According to HSE06, zinc(II) oxide (ZnO) (uniaxial strain ε = -1% along [11$\bar{2}$0]) has a calculated smallest direct gap of 2.496 eV, an energy relative to the unstrained cell of 0.497 meV/atom and a uniaxial stress, positive in tension of -1.330 GPa. As measured, unstrained ZnO (wurtzite, P63mc) has a band gap of 3.37 eV (bulk). According to HSE06+D3, AlGaO2Cl2 (Pmm2) (on the lattice of AlInO2Cl2) has a calculated smallest direct gap of 5.673 eV.